First-principles data

HSE06 predicts that triclinic Pb2(HF2)(PF6)F2 (P-1) has a computed band gap of 6.97 eV.
HSE06+D3 gives monoclinic Cd2Ga2S5 (C2) a computed band gap of 2.97 eV.
HSE06 gives K2PtBr6 (P4/mnc) a computed band gap of 2.32 eV.
evGW0 gives orthorhombic Ba2(PO4)I (Pbcm) a computed band gap of 6.75 eV.